Computed values

Compound	Space group	Case	Theory	Remark	Result
Ni2GdGe2(105) slab	I4/mmm	-	DFT-r2SCAN	-	surface energy 1.35 J m-2
cadmium phosphate	P21/c	-	DFT-r2SCAN	-	formation energy per atom -2.04 eV atom⁻¹
Sc5SiTe5	C2/m	-	r2SCAN+rVV10	-	atomic volume 26.2 Å3/atom
LuNiP	P63/mmc	-	DFT-r2SCAN	-	density ρ 9.23 g cm⁻³; energy relative to competing phases -71 meV per atom; crystal binding energy relative to isolated atoms 5.41 eV atom⁻¹; Fermi-level density of states 0.38 per eV per atom
NH4PbBr3	Pnma	-	DFT-HSE06	-	calculated Eg 3.53 eV
Nb3SiN	Cmcm	neutral N vacancy, N-rich	DFT-r2SCAN	-	E_form 2.39 eV
RhNi3Si2	Pmc21	-	DFT-r2SCAN	-	rigidity modulus 79 GPa; modulus of elasticity in tension 211 GPa
Ca7Ge3N2(101) slab	I4/mmm	-	DFT-r2SCAN	perhaps lowered by a distortion	surface energy 0.57 J m-2
Al2CuMn(114) slab	I4/mmm	-	DFT-r2SCAN	-	work function φ 4.14 eV
YSbSe3	Pnma	-	DD-r2SCANH with spin-orbit coupling	-	calculated Eg 1.66 eV
Zn4Zr3Mg	Im-3m	-	DFT-r2SCAN	-	area-weighted mean surface energy from the Wulff construction 1.60 J m-2; Wulff area fraction of the main facet family 46 %; flatness of the Wulff polyhedron 1; elongation of the equilibrium crystal shape 1; sphericity of the Wulff shape 0.97; energy of formation for a particle 5 nanometres in size -0.014 eV atom⁻¹
K2Cd(SeO4)2·2H2O	P-1	-	DFT-r2SCAN	-	rigidity modulus 14 GPa; modulus of elasticity in tension 38 GPa